First-principles data

1. Sr2NiPt3Al4 (P-4m2): r2SCAN calculated band gap with spin-orbit coupling 0.00 eV
2. hexagonal GdZnGa (P6_3/mmc, hexagonal): r2SCAN interband ε2 (3 eV) 12, interband ε2 (5 eV) 11
3. orthorhombic Ba2Pd2Al (Fdd2, orthorhombic): r2SCAN states at the Fermi level 0.64 per eV per atom
4. Sr2NiMoO6 (I4/m): r2SCAN+U distance to the next valence band of its spin 0.15 eV
5. orthorhombic Zr5Pd (Cmmm, orthorhombic): r2SCAN unscreened plasma energy of free electrons 3.66 eV, least unscreened plasma energy over polarisations 2.93 eV, lowest plasmon 16.28 eV, plasmonic quality −ε1/ε2 at 633 nm 0.42, sunlight absorbed by an opaque piece 35 %, daylight through a 10 nm film 25 %
6. Cs2SrNiF6 (Fm-3m): r2SCAN+U shifted to the HSE06 gap refractive index at long wavelengths 1.55, electronic permittivity 2.39, refractive index at 589 nm 1.56, Abbe number 83, onset of direct absorption at 1 per μm 6.87 eV, calculated onset above band gap 0.24 eV
7. monoclinic C10H12N2O2 (P2_1, monoclinic): r2SCAN+rVV10 shifted to the HSE06 gap refractive index at long wavelengths 1.77, electronic permittivity 3.13, refractive index at 589 nm 1.83, birefringence at long wavelengths 0.275, birefringence at 589 nm 0.310, Abbe number 14
8. NH2TeF5 (P21): r2SCAN+rVV10 electrons per atom (filled shells, Te 5p) 1.1, band centre from the valence band top (filled shells, Te 5p) -6.31 eV, electrons per atom (filled shells, F 2p) 5.5, band centre from the valence band top (filled shells, F 2p) -3.70 eV